amorphous InGaZnO4 quenched at 3 K/ps, O atom (neighbours Ga at 1.83 Å (which has 5 O), In at 2.08 Å (6 O), In at 2.12 Å (5 O)), defect-free, quenched sample 5, 1 eV broadening, energy scale calibrated to ZnO's measured peak
functional: r2SCAN with a full core hole
remark: such values missed their lab check; a learned potential made the glass
onset of the O K-edge absorption (where the cross-section reaches 0.25 Mb): 531.72 eV
centroid of the O K-edge absorption (over 528 to 548 eV): 538.65 eV
peak energy of the O K-edge absorption (1st of 3 peaks): 533.6 eV
peak energy of the O K-edge absorption (2nd of 3 peaks): 537.8 eV
peak energy of the O K-edge absorption (3rd of 3 peaks): 540.0 eV

N2H4 decomposition (N2H4* → 2 NH2*) on Ir(111) predosed with 1.9 EtCp per nm², 1.61 nm² cell
functional: RPBE//rev-vdW-DF2
activation barrier from the adsorbed reactant: 0.50 eV
reverse activation barrier from the separately adsorbed products: 0.78 eV

zinc-blende ZnSe (F-43m), Ge on Zn's site, net spin 0 μB at charge +2 and 1 μB at charge +1
functional: DD-r2SCAN
transition level above valence band (+2/+1): 1.24 eV
transition level below conduction band (+2/+1): 1.57 eV

aqueous cleavage of the Si-O bond of Si(OH)3-OC2H5 (a cluster model of deposited SiO2) by water (helped by H3PO4), 3 further explicit waters, etchant at 1 mol/L, associative path
functional: B3LYP-D4/C-PCM
remark: this method missed its lab check
Gibbs energy rise at 25 °C (between the two points that set ωB97M-V's barrier): 65.2 kJ/mol

InP, technetium replacing indium, net spin 1 μB at charge +1 and 0 μB at charge 0
functional: HISS + one-dimensional multiphonon theory with HSE06 coupling
remark: other routes probably dominate; depends on where the coupling is taken; such values missed their lab check badly, and real capture can be far faster
direct multiphonon capture cross-section at 300 K (hole capture at charge 0): 1.8e-21 cm²

bixbyite In2O3 (Ia-3, cubic), carbon replacing oxygen, net spin 1 μB at charge +5 and 0 μB at charge +4, in a metastable form at charge +4
functional: HISS
remark: it has rearranged away from the named sites; one charge is never the lowest (negative U); the same atoms are lower as another defect; an unsure charge correction; such values missed their lab check
vertical photoionization energy (electron release from charge +4): 2.50 eV

alpha-quartz SiO2 (P3221), Mg on Si's site next to interstitial Li, charge +1, spin 1, about C2 symmetry, nucleus: O with 1 Si at 1.68 Å and 1 Mg at 1.96 Å, with the most spin, mean of 2 alike
functional: DD-PBE0 on HSE06 geometries
remark: the ground state is unsure
isotropic ¹⁷O hyperfine coupling a: -27.8 MHz
axial ¹⁷O hyperfine coupling b (A∥ = a + 2b): -68.2 MHz
quadrupole coupling eQVzz/h of ¹⁷O: -15.7 MHz
net spin on the atom (in its Voronoi cell): 0.924 electrons

MoH2(EtCp)2 adsorbed on Mo(110) precovered with 9.1 NH per nm², 1.75 nm² cell
functional: optB88-vdW//rev-vdW-DF2
remark: the same calculation in rev-vdW-DF2 missed its lab check on clean surfaces; the layer rearranges into a higher form than its reference, and a lower one may exist; an adsorbate's ring lies on the surface, and has nearly left its metal; the layer has a lower arrangement that the search missed
adsorption energy (negative if bound): -2.29 eV

perovskite superlattice with BaTiO3 and BaSnO3 layered parallel to the (001) plane, 2 and 2 cation planes in turn, stress-free, space group Amm2
functional: DFT-LDA
remark: not checked against measurements; its symmetry isn't settled
calculated band gap: 2.0 eV

baddeleyite-type HfO2, interstitial nickel, net spin 1 μB at charge -1 and 0 μB at charge -2
functional: HISS
remark: one charge is never the lowest (negative U); a lower electronic state was found; one vibration describes it poorly; such barriers missed their lab check, and real ones can be far lower
classical capture barrier from the configuration-coordinate curves (electron capture at charge -1): 0.29 eV
Marcus capture barrier (electron capture at charge -1): 0.16 eV

Al6Re (Cmcm, orthorhombic), 0.2 at.% excess Al
functional: RPBE + dilute-defect thermodynamics
remark: the same calculation in r2SCAN missed its lab check on diffusion in compounds
effective activation energy at 300 °C of diffusion by the Al vacancy, formation plus migration (along c): 1.67 eV
effective activation energy at 300 °C of diffusion by the Al interstitial, formation plus migration (along c): 1.58 eV

aqueous 1:1 reaction between [Ge(C6H4O2)(OH)4]²⁻ and neutral C6H6O2 yielding [Ge(C6H4O2)2(OH)2]²⁻ with loss of 2 H2O, ligand, in any protonation state: catecholate
functional: r2SCAN-D4/SMD//B3LYP-D4 with 12 explicit outer waters
remark: not checked against measurements, and ωB97M-V/SMD's mean absolute error on binding constants is 2.5 log units
log10 of the equilibrium constant at 25 °C: 6.9